crystal, symmetry, theory, electron density of states mass [m_e], effective density of conduction states at 300 K [per cm³], distance to the next conduction band [eV], hole mass [m_e], hole density of states mass [m_e], effective density of valence states at 300 K [per cm³]
AsCdPSr2, No. 36, r2SCAN+rVV10, 0.17, 1.7e+18, 0.64, 0.46, 0.55, 1e+19
Rb2PdSe2, Immm, r2SCAN+rVV10, 2.6, 1.1e+20, 2.60, 1.5, 5.0, 2.8e+20